hexagonal lanthanum sesquioxide, v(O)–v(O) pair, net charge +1, spin state S = 1/2, lattice sites: O (6 × La, d_avg = 2.73 Å) and O (4 × La, d_avg = 2.39 Å), symmetry ~Cs by DD-PBE0 on HSE06 geometries => total lanthanum spin population 0.74 electrons, total oxygen spin population 0.26 electrons